Calculated properties

At the DD-RSH-CAM level, iridium replacing molybdenum (Ir_Mo) in 2H-MoSe₂ (remark: this charge state isn't settled) shows a distance from the Ir atom to its nearest neighbour, Se (charge -2) of 2.40 Å and a displacement of the Ir atom from the lattice site (charge -2) of 0.67 Å.